DFT results

TiN(100) surface without adsorbates, reaction SiH2I2 → SiH2I* + I* (dissociative adsorption), surface cell area 1.16 nm² by r2SCAN+rVV10 (remark: its electronic state is in doubt) → TS bond length of the Si–I bond that is cleaved 3.15 Å, νi(TS), lower bound 18 cm-1